monoclinic HfTi₄MoN₆ (space group C2/m), neutral Hf_Ti defect (site 2 of 2), 36 atoms per supercell, pure elements as reference / BEEF-vdW (remark: doubtful: it includes the strain energy of another functional's geometry) / formation enthalpy: 0.09 eV
monoclinic Ti₃SiO₈ (space group Cm), neutral Va_Ti defect (4-fold site), 36 atoms per supercell, pure elements as reference / r²SCAN+D3(BJ) (remark: doubtful: it includes the strain energy of another functional's geometry) / formation enthalpy: 15.65 eV
trigonal HgZn₂S₂Se (space group P3m1), neutral Va_Zn defect (site 1 of 4), 36 atoms per supercell, pure elements as reference / LDA (remark: doubtful: it includes the strain energy of another functional's geometry) / formation enthalpy: 3.23 eV
AuBiAs (space group P213), neutral Bi interstitial, 24-atom cell, from the pure elements / HSE06 (remark: doubtful: it includes the strain energy of another functional's geometry) / formation enthalpy: 2.30 eV
tetragonal In₄PAsSb₂ (space group I4̄2m), neutral Va_As defect, 32 atoms per supercell, pure elements as reference / PBEsol (remark: doubtful) / formation enthalpy: 2.03 eV
monoclinic Hf₂TiGeO₈ (space group P2), neutral Ge_Hf defect (site 2 of 2), 36 atoms per supercell, pure elements as reference / r2SCAN (remark: doubtful: two programs disagree under PBEsol) / formation enthalpy: 6.40 eV
orthorhombic BaCo₂Ga₃ (space group Cmcm), neutral Va_Ga defect (7-fold site), 24 atoms per supercell, pure elements as reference / PBEsol / formation enthalpy: 2.69 eV
orthorhombic Ru₇IrSi₈ (space group Fmmm), neutral Ir_Si defect (next to 8 Ru), 32 atoms per supercell, pure elements as reference / SevenNet-0 (machine-learned potential) / formation enthalpy: 0.93 eV